chalcopyrite ZnSnP2 in I-42d by AM05 → cell volume per atom 22.4 Å³ per atom